DFT results

| formula | symmetry | system | theory | density of states within about 0.2 eV of the Fermi level [states/eV per atom] | largest spin moment on one atom [μB] |
|---|---|---|---|---|---|
| (100)-oriented Fe2Pd8Au surface | C2/m, no. 12 | 13.2 Å thick | HSE12 | 0.261 | 3.914 |